Calculated properties

Calculations on CmBS$_{3}$ (Pna2$_{1}$, no. 33) with DFT-r2SCAN yield a conduction-band effective mass along a of 2.2 mₑ, a m$_{e}$* along b of 4.7 mₑ and a m$_{e}$* along c of 4.8 mₑ.

With DFT-r2SCAN, we obtain for RbK₂PrV₂O₈ (P3̄m1, No. 164) an electron effective mass in the ab plane of 1.2 mₑ and a m$_{e}$* along c of 3.5 mₑ.

Calculations on HgGa$_{2}$TeS$_{3}$ (P1, no. 1) with r2SCAN+rVV10 yield an electron m* at 9° relative to [1$\bar{1}$0] of 0.16 mₑ, an electron m* at 7° relative to [11$\bar{1}$] of 0.19 mₑ and an electron m* at 17° relative to [111] of 0.29 mₑ.

Calculations on PbBi$_{2}$O$_{4}$ (C2/m, no. 12) with r2SCAN+rVV10 yield an electron effective mass in a direction tilted 6 degrees from the perpendicular to the ab plane of 0.64 mₑ, an effective mass of electrons at an angle of 6° to the crystallographic a axis of 0.72 mₑ and a m$_{e}$* along b of 1.5 mₑ.

With DFT-r2SCAN, we obtain for SnB$_{2}$S$_{4}$ (Cccm, no. 66) a m$_{e}$* along c of 0.62 mₑ, a conduction-band effective mass along a of 0.90 mₑ and a m$_{e}$* along b of 1.4 mₑ.

Calculations on WTe$_{2}$ (R3m, no. 160) with r2SCAN+rVV10 yield an electron effective mass in the ab plane of 0.43 mₑ and a m$_{e}$* along c of 0.78 mₑ.

With r2SCAN+rVV10, we obtain for Cs₄RbK₃Br₈ (R-3m) an electron effective mass in the ab plane of 0.39 mₑ and a m$_{e}$* along c of 0.40 mₑ.

With r2SCAN+rVV10, we obtain for Cs2ZrI2Br4 (I4/mmm) an electron effective mass in the ab plane of 2.2 mₑ and a m$_{e}$* along c of 1.0 mₑ.